Within LDA on rescaled PBEsol geometries, the A step (close-packed, with a square microfacet) on the (111) surface of Ni (space group Fm-3m) (unreconstructed, one layer high, from the vicinal (223) surface with terraces 9.9 Å wide) (remark: such dipoles came out smaller than the few measured ones) is found to have a step dipole per period along the edge (positive values lower the work function) of 0.129 D.

A substitutional Ta impurity at the Zr site paired with a substitutional Cl impurity at the O site in m-ZrO2 (charge +1, spin 1/2, on the O site with 3 Zr at a mean 2.09 Å, about C1 symmetry) was studied in DFT-HSE06, where its total net spin on chlorine atoms equals 0.03 electrons, its total net spin on oxygen atoms equals 0.24 electrons, its total net spin on tantalum atoms equals 0.64 electrons and its total net spin on zirconium atoms equals 0.09 electrons.

the reaction Al(CH3)3* → Al(CH3)2* + CH3* on Al/Ni-terminated NiAl(110) precovered with 3.0 (EtCp) per nm² (1.64 nm² cell) was studied in RPBE//rev-vdW-DF2 (remark: this method puts whole depositions too far uphill; it may split as it lands), where its reaction energy with each species adsorbed separately equals 0.03 eV.

The reaction Si-N + H2S → Si-SH + H-N of one molecule with one Si-N bond in amorphous-phase Si2N2O (at one 1.75 Å bond picked as typical, with the attacked Si bonded to 1 O and 3 N, and the leaving N to 3 Si at angles of 87° and 134° to the bond) was studied in PBE0-D3(BJ) on r²SCAN+rVV10 geometries (remark: barely checked against measurements; a learned potential made the glass; probably about 0.2 eV too low, to judge by coupled cluster on molecules; the attacked bond doesn't fully break), where its saddle-point energy (isolated molecule + pristine glass taken as zero) equals 3.51 eV and its activation barrier ΔE‡ referenced to the molecule's most stable precursor state at the bond equals 3.61 eV.

outward diffusion of B at the W(110) surface (1.8 B atoms/nm², from its most stable site up to 2.15 Å deep to that on the surface) was studied in r²SCAN+rVV10 + harmonic transition-state theory on rescaled rev-vdW-DF2 geometries and vibrations (remark: not checked against measurements; a lower route may have been missed), where its log₁₀ rate constant (s⁻¹) at 200 °C equals -1.8, its log₁₀ rate constant (s⁻¹) at 300 °C equals 0.9 and its log₁₀ rate constant (s⁻¹) at 400 °C equals 2.7.

Within r²SCAN+rVV10, the band of the bend of OH bonded to Si (mixed with the Si-O stretch of OH bonded to Si; motion of the slab's own bonds; one mode per cell) at the reacting site after the step O-HfCl3* + H → O-HfCl2* + HCl (earlier: HfCl4 binds at O-H and loses Cl as HCl) on α-cristobalite SiO2(101) surface with 4.9 single silanol groups per nm² (1.6 nm² cell) (remark: not checked against measurements; the product may have lower forms) is found to have an IR intensity per cell with the field normal to the surface of 4.8 km/mol.

the gas-phase protolysis Sc(Me-amd)3 + CH3OH → Sc(Me-amd)2(CH3O) + HMe-amd (HMe-amd: N,N'-dimethylacetamidine, Me-amd: N,N'-dimethylacetamidinate) was studied in transition-state theory with Eckart tunneling on ωB97M-V//ωB97X-D3(BJ) (remark: this method missed its lab check on rates; overstated, as the saddle lies below the reactants), where its log10 P_rxn (per collision, T = 100 °C, high-pressure limit) equals -0.5, its log10 P_rxn (per collision, T = 200 °C, high-pressure limit) equals -1.7, its log10 P_rxn (per collision, T = 300 °C, high-pressure limit) equals -2.5 and its log10 P_rxn (per collision, T = 400 °C, high-pressure limit) equals -3.1.

Within ωB97X-D3(BJ), the gas-phase insertion Al(CH3)3 + SiHCl → Al(SiHClCH3)(CH3)2 is found to have a reacting Al-C bond length in reactant 1 of 1.96 Å, a MBO(Al–C) for the reacting bond in the first reactant of 1.05 and a Hirshfeld charge q_Al in reactant 1 of 0.59 e.

A vacancy of O next to interstitial H in wurtzite BeO (space group P63mc) (charge -3, C1 symmetry, local vibrational mode: the 3rd highest of 3, a bend or wag of H across its bonds to Be and Be) was studied in RPBE at r²SCAN's lattice, where its harmonic wavenumber for a supercell of 104 lattice sites with single-k-point sampling equals 1174 cm^-1.

A surface Si atom (bonded to 3 N, and to O of the adsorbate; 0.2 Å below the adsorbate-free surface's top heavy atom) beside reacted Mo(CO)6 (split into C5MoO5 (on N and Si) and CO (on N and Si)) on bare β-Si3N4(0001) (coverage 0.67 per nm²) was studied in PBEsol ΔSCF on r²SCAN+rVV10 geometries (remark: its lab check passed, but had no case like this; the surface is metastable, as it has a lower form; other products may be lower), where its BE(Si 2p3/2) relative to E_vac of the surface prior to adsorption (single-line experimental calibration) equals 107.90 eV and its Si 2p3/2 relative binding energy (substrate line set to zero) equals 1.17 eV.

Within DFT-r2SCAN, V_Ga close to the coherent Al0.25Ga0.75N/GaN(0001) heterointerface, Al0.25Ga0.75N strained to GaN (4.2 Å into the Al0.25Ga0.75N from interface 1, the Ga face, (0001), of GaN against Al0.25Ga0.75N) (remark: one site in one model; one charge is only metastable; the defect moves or rebonds away from this site; a broken-symmetry spin state; the same calculation in HSE06 missed its lab check) is found to have a Fermi level position above the GaN VBM where the stable charge state changes between +2 and +1 of -0.31 eV.

The band of the antisymmetric C-H stretch of CH3 bonded to C (4 modes per cell) at the reacting site after the step Si-H* + Hf(MeCp)2Me(OMe) → Si-Hf(MeCp)2(OMe)* + CH4 on H-terminated Si(100)-(2×1) (one H per dimer atom) (1.2 nm² cell) was studied in DFT-PBEsol (remark: not checked against measurements; the product may have lower forms; rough, from few k-points), where its infrared band strength per cell, summed over the two in-plane axes equals 20 km/mol.

An O atom (bonded to 3 In and 1 Zn; 2.57 Å from the defect) at an O vacancy holding two H (charge 0; as two H on metals; the missing O was bonded to 4 In; nearest metals In at 2.1 Å, In at 2.2 Å, In at 2.4 Å, In at 2.6 Å and In at 3.8 Å) in amorphous mixed oxide of indium, gallium and zinc in the atomic proportions 3:1:1 was studied in HSE06 on r²SCAN geometries (remark: such values missed their lab check; a learned potential made the glass; the structure isn't a minimum in HSE06), where its ¹⁷O C_Q equals 2.13 MHz.

A C atom (bonded to H, N and C; one of 2 alike) of intact adsorbed pyridine on F-terminated monoclinic HfO2(001) (7.6 bridging F/nm²) (coverage 0.95 per nm²) was studied in PBEsol ΔSCF on r²SCAN+rVV10 geometries (remark: its lab check passed, but had no case like this; one of several forms of this termination; the surface is metastable, as it has a lower form), where its BE(C 1s) relative to E_vac of the surface prior to adsorption (single-line experimental calibration) equals 291.71 eV.

Within LAK on r²SCAN geometries, oxygen-doped 4H-SiC (P6_3mc) containing 1.3×10²¹ cm⁻³ of substitutional O_Si (2.78% of that sublattice) (periodic array of neutral dopants, site beside 4 C (hexagonal), at the undoped r2SCAN lattice, site symmetry m, no spin-orbit coupling) (remark: not checked against measurements; another form is close in energy, and other methods may prefer it) is found to have a calculated centre of gravity of the lowest majority-spin impurity band in the gap above the valence-band edge of 0.03 eV, a calculated lowest majority-spin in-gap impurity band, lower edge relative to the valence band maximum of -0.10 eV, a calculated majority-spin lowest impurity band in the gap, top above the valence band maximum of 0.21 eV, an electron filling of the lowest-lying majority-spin impurity band within the bandgap of 100 %, an O-projected weight of the lowest spin-majority gap impurity band of 19 % and an O neighbor projection of the lowest majority-spin in-gap impurity band of 37 %.

Within RPBE//rev-vdW-DF2, the elementary step CH3OH* → CH2OH* + H* on Cl-covered Ru(0001) with 5.9 preadsorbed Cl atoms per nm² (1.02 nm² cell) (remark: any barrier to entering the layer is left out) is found to have a transition-state energy referenced to the vapor-phase reactant of 0.95 eV.

Within r²SCAN+rVV10 with HSE06 band edges, a substitutional O impurity at the Te site in rhombohedral Bi2Te3 (space group R-3m) (on the 6c site with 3 Bi + 2 Te neighbours at a mean 3.36 Å, in the growth that favours it most, with chemical potentials relative to the elements of -1.87 eV for O and 0 eV for Te) (remark: the defect may not keep this charge in a larger cell; not checked against measurements) is found to have an E_form at the VBM (q = -1) of 2.26 eV and an E_form at the VBM (q = -2) of 3.32 eV.

Interstitial Cu in cubic La2O3 was studied in DFT-r2SCAN (remark: this charge state isn't settled), where its nearest-neighbour distance d_NN of Cu (neighbour: O), charge -2 equals 2.74 Å.

the gas-phase reaction CoCp2 + C6H5OH → Co(OC6H5)Cp + CpH (second reactant: a molecular model of a phenolic hydroxyl; surface modeled: an oxidised carbon mask, or a resist) was studied in transition-state theory with Eckart tunneling on PBE0-D3(BJ)//ωB97X-D3(BJ) (remark: not checked against measurements; needs a change of spin, so may be far slower; another path, which needs no crossing of spins, may set the rate), where its log10 of the high-pressure-limit rate constant (cm³ molecule⁻¹ s⁻¹) at 100 °C on the quartet surface equals -20.9, its log10 of the high-pressure-limit rate constant (cm³ molecule⁻¹ s⁻¹) at 200 °C on the quartet surface equals -19.6, its log10 of the high-pressure-limit rate constant (cm³ molecule⁻¹ s⁻¹) at 300 °C on the quartet surface equals -18.6 and its log10 of the high-pressure-limit rate constant (cm³ molecule⁻¹ s⁻¹) at 400 °C on the quartet surface equals -18.0.

The nearest metal to an H on metal at an O vacancy holding two H (charge +2) in amorphous mixed oxide of indium, gallium and zinc in the atomic proportions 3:2:1 was studied in HSE06 ΔSCF on r²SCAN geometries (remark: not checked against measurements; a learned potential made the glass; without the cell's charged background, about 0.2 eV higher per unit of positive charge), where its Ga 2p binding energy minus its mean value in the defect-free film (averaged over 4 Ga sites) equals 0.23 eV, its lowest Ga 2p chemical shift from the mean gallium binding energy in the defect-free film (4 sites where the atom is gallium) equals 0.06 eV and its Ga 2p core-level binding energy shift relative to the Ga average in the defect-free film (maximum over 4 sites where the atom is Ga) equals 0.32 eV.

A Cl atom (bonded to Si, and to Pt of the surface) of intact adsorbed SiMe3Cl on pristine Pt(111) (coverage 0.94 per nm²) was studied in r²SCAN+rVV10 (remark: at best metastable, as a reacted form is lower), where its d(Cl–Si) equals 2.14 Å, its length of the Cl-Pt bond to the substrate equals 2.60 Å and its height z (z = 0 at the top heavy atom of the adsorbate-free surface) equals 2.6 Å.

the second transition state in the aqueous cleavage of the Si-O bond of Si(OH)2-O in the ring Si(OH)2O(SiH2O)3 (a cluster model of SiO2) by HF with HCl (3 further explicit waters, etchant at 1 mol/L, its parts already together, associative path; at this point: H transfer) was studied in ωB97M-V/SMD//B3LYP-D4, where its Wiberg bond index of the Si–O bond to the leaving group equals 0.42, its q_IAO(central Si) equals 1.94 e and its partial charge on the leaving oxygen from intrinsic atomic orbital analysis equals -0.90 e.

Within LAK ΔSCF on r²SCAN geometries, the nearest metal to an H on metal at an O vacancy holding two H (charge +2) in amorphous In-Zn-O with In:Zn = 1:2 (remark: not checked against measurements; a learned potential made the glass) is found to have a 1-standard-deviation spread of the Zn 2p XPS chemical shift over the 6 sites at which that atom is zinc of 0.15 eV.

gaseous GeCl(OH) (name: chloro(hydroxo)germanium) was studied in binary-encounter-Bethe (BEB) theory on G0W0 levels//ωB97X-D3(BJ) (remark: this method missed its lab check), where its maximum of the total ionization cross section σ_ion(E) for electron collisions equals 8.78 Å².